First-principles data

Calculations on C12H8MnN6O5 (P-1, no. 2) with r²SCAN+rVV10 shifted to the HSE06 gap yield a photon energy hν at the 1 per micron onset of direct absorption of 3.20 eV, a computed blueshift of the absorption onset from the bandgap of 0.01 eV, a photon energy hν at the 10 per micron onset of direct absorption of 3.42 eV, a direct-transition absorption coefficient α(589 nm) of 0.00 per μm and a theoretical maximum power conversion efficiency of a 0.5 μm thick solar cell from direct absorption of 2.3 %.
Calculations on CsSb4O6I (P6/mmm) with r²SCAN+rVV10 yield a V/N of 23.1 Å³/atom.